DFT results

Compound	Symmetry	Case	Functional	Result
tetragonal Ga4AlAs5	I-4	-	PBEsol	mean electron mass 0.04 m_e
AuCu3	P-6m2	neutral Au-on-Cu antisite (next to 12 Cu), 36-atom cell	PBEsol	mean outward shift of the defect site's first shell of neighbours 0.063 Å; largest shift of a host atom 0.088 Å